Q: What does r²SCAN+rVV10 give for Sr₂Pd₃Bi₄ (space group I4/mmm)?
A: The interband ε2 (0.5 eV) is 62, the interband ε2 (0.75 eV) is 45, the interband ε2 (1 eV) is 34, the interband ε2 (1.25 eV) is 28, the interband ε2 (1.5 eV) is 18 and the interband ε2 (2 eV) is 8.8.

Q: What does r2SCAN meta-GGA give for Ca₂Ni₃IrSi₄ (space group P-4m2)?
A: The interband ε2 (3 eV) is 10 and the interband ε2 (5 eV) is 6.5.

Task: estimate the r2SCAN meta-GGA result for LaNi₉Ge₄ (space group I4/mcm).
Answer: interband ε2 (3 eV) 11 and interband ε2 (5 eV) 8.5

Q: What does r²SCAN+rVV10 give for K₈PaO₆ (space group R-3)?
A: The interband ε2 (3 eV) is 0.90 and the interband ε2 (5 eV) is 2.0.

Task: estimate the r2SCAN meta-GGA result for Nb₆RuIr₅ (space group C2/m).
Answer: interband ε2 (3 eV) 27 and interband ε2 (5 eV) 14

Task: estimate the r2SCAN meta-GGA result for Sc₃RhGa₃ (space group C2/m).
Answer: interband ε2 (0.5 eV) 62, interband ε2 (0.75 eV) 44, interband ε2 (1 eV) 34, interband ε2 (1.25 eV) 32, interband ε2 (1.5 eV) 23 and interband ε2 (2 eV) 16

Q: What does r2SCAN meta-GGA give for Sr₂MgPt₃Sb₄ (space group P-4m2)?
A: The interband ε2 (0.5 eV) is 56, the interband ε2 (0.75 eV) is 34, the interband ε2 (1 eV) is 23, the interband ε2 (1.25 eV) is 17, the interband ε2 (1.5 eV) is 12 and the interband ε2 (2 eV) is 7.9.

Task: estimate the r2SCAN meta-GGA result for Er₂Ni₃B₆ (space group Cmmm).
Answer: interband ε2 (0.5 eV) 47, interband ε2 (0.75 eV) 36, interband ε2 (1 eV) 34, interband ε2 (1.25 eV) 35, interband ε2 (1.5 eV) 30 and interband ε2 (2 eV) 18